Calculated properties

silicon carbide (No. 156), substitutional Ir on the Si site (Ir_Si) (site 5 of 5), substitution level 1/20 / vdW-DF-cx (remark: doubtful) / net μ_spin per cell 0.500 μB / largest atomic spin magnetic moment 0.194 μB
thallium indium iodide (Tl3In2I5) (No. 12), substitutional Cd on the In site (Cd_In), substitution level 1/6 / HSE06 / computed largest eigenvalue gap in the neighborhood of the Fermi level 0.949 eV / computed ε(lowest unoccupied) − ε(highest occupied) 0.849 eV / net μ_spin per cell 1 μB / largest atomic spin magnetic moment 0.326 μB
Be1 Cu3 Se2 Te2 (No. 5) / MGGAC / computed electronic band gap 0.00 eV
Rb2SbF5 (Cmcm), Mg substituting for Sb, 1 in 4 / HSE06 / computed largest eigenvalue gap in the neighborhood of the Fermi level 3.354 eV / computed ε(lowest unoccupied) − ε(highest occupied) 1.888 eV / net μ_spin per cell 1 μB / largest atomic spin magnetic moment 0.205 μB
La2Ni2Au (Cmmm), Ba substituting for La, 8.33% Ba / r²SCAN / a 3.988 angstrom / b-axis lattice constant 13.96 angstrom / lattice constant c 3.897 angstrom / average of the 10 shortest interatomic distances from the doping site 3.237 angstrom / per-atom volume change ΔV/V_0 1.187 %
MgTiCuIn intermetallic (No. 99), (1 1 0)-oriented surface, 4.3 Å thick film / HSE06 / computed electronic band gap 0.00 eV
TaRh2Zn intermetallic (No. 139), substitutional Ga on the Zn site (Ga_Zn), substitution level 1/8 / r²SCAN / near-Fermi-level density of states (DOS, window half-width ≈ 0.4 eV) 0.317 states/eV per atom
indium aluminum phosphide (InAl2P3) (No. 9), (0 1 0)-oriented surface, 11.9 Å thick film / N12 / electron affinity χ 3.85 eV
Zr8Sn intermetallic (No. 139), (1 1 0)-oriented surface, 6.8 Å thick film / PBEsol / near-Fermi-level density of states (DOS, window half-width ≈ 0.2 eV) 1.799 states/eV per atom
calcium magnesium arsenide (CaMg5As4) (No. 164), (11-20)-oriented surface, 8.6 Å thick film / r²SCAN / electron affinity χ 3.12 eV
Al4 In1 P1 Sb4 (1 0 0) surface (No. 82), 9.6 Å thick film / WC / electron affinity χ 4.27 eV
hafnium manganese arsenide (HfMn4As2) (No. 136) / HSE06 / near-Fermi-level density of states (DOS, window half-width ≈ 0.4 eV) 0.439 states/eV per atom / spin polarization ratio near the Fermi energy -26.43 % / largest atomic spin magnetic moment 3.298 μB
Sc4PdIn3, (110) film, about 9 Å thick (on the ordered crystal's own axes) / PBEsol / near-Fermi-level density of states (DOS, window half-width ≈ 0.2 eV) 0.861 states/eV per atom
titanium nickel silicide (Ti3Ni4Si4) (No. 12), substitutional Hf on the Ti site (Hf_Ti) (6-fold site), substitution level 1/9 / PBEsol+DMFT / maximum PM-phase persistent d-shell moment 0.121 μB / largest instantaneous d-electron local moment 1.623 μB
Pt3Sn2 (Cmcm), neutral Sn vacancy (8-fold site), 30-atom cell / r2SCAN+D3(BJ)-ATM / near-Fermi-level density of states (DOS, window half-width ≈ 0.4 eV) 0.378 states/eV per atom
Br1 Cl2 Li1 Mg1 (0 1 0) surface (No. 11), 5.6 Å thick film / HSE06 / ionization potential (IP) 7.90 eV
BaCa3Zn2N2Sb2 (Pm) / HSE06 / mass per unit volume 4.599 g/cm³ / average distance from each atom to its closest neighbor 2.282 angstrom / a 7.076 angstrom / b-axis lattice constant 4.117 angstrom / lattice constant c 8.598 angstrom / β (conventional cell) 107.9 deg
hafnium platinum germanide (HfPtGe) (No. 62), (0 0 1)-oriented surface, 19.1 Å thick film / LDA (remark: doubtful: it includes the strain energy of another functional's geometry) / surface energy γ 2.47 J m⁻²
scandium monotelluride (No. 194) / r2SCAN+rVV10 / near-Fermi-level density of states (DOS, window half-width ≈ 0.4 eV) 0.634 states/eV per atom
palladium telluride (Pd8Te) (No. 139) / PBEsol / V/N 15.2 A^3/atom
LaIrSn3 intermetallic (No. 107), (1 0 0)-oriented surface, 11.9 Å thick film / optB88-vdW / work function Φ 4.09 eV
orthorhombic lanthanum titanium trioxide / PBEsol+DMFT / maximum PM-phase persistent d-shell moment 0.430 μB / largest instantaneous d-electron local moment 1.350 μB
D03 Fe3Ge, substitutional Al on the Ge site (Al_Ge), substitution level 1/8 / r²SCAN / a 5.754 angstrom / average of the 8 shortest interatomic distances from the doping site 2.505 angstrom / per-atom volume change ΔV/V_0 0.077 %
Rb2NaCrF6 (Fm-3m), (110) surface, 11.9 Å film / PBEsol / largest atomic spin magnetic moment 2.494 μB
PbCdSnTe3 (Imm2), (100) surface, 4.4 Å film / vdW-DF2 (remark: doubtful: it includes the strain energy of another functional's geometry) / surface energy γ 0.18 J m⁻²
rhombohedral BTO (No. 160) / RS-DDH / computed largest eigenvalue gap in the neighborhood of the Fermi level 4.408 eV / computed ε(lowest unoccupied) − ε(highest occupied) 4.408 eV; vs experiment: BaTiO3 (tetragonal perovskite): band gap = 3.2 eV (approximate value)
Co3NiAl4 intermetallic (No. 123) / r²SCAN / a 2.840 angstrom / lattice constant c 11.37 angstrom
cadmium lead sulfide (CdPbS2) (No. 12) / SCAN+rVV10 (remark: doubtful: the cell and its end members may not have kept one structure) / excess enthalpy over a mechanical mixture of Fm-3m PbS and Fm-3m CdS 21.92 meV/atom
V8W intermetallic (No. 139), substitutional Cr on the vanadium site (Cr_V) (14-fold site), substitution level 1/24 / r²SCAN / near-Fermi-level density of states (DOS, window half-width ≈ 0.4 eV) 1.371 states/eV per atom
Cd1 Ge1 K2 Se4 (No. 82) / HSE06 / E_form -0.90 eV/atom
RbCuTe3 (C2/c), Pd substituting for Cu, 1 in 6 / r²SCAN / substitution energy -0.48 eV
MnAu2Ag6 intermetallic (No. 12), (1 0 0)-oriented surface, 11.7 Å thick film / LDA / net magnetic moment μ 0.46 μ_B/atom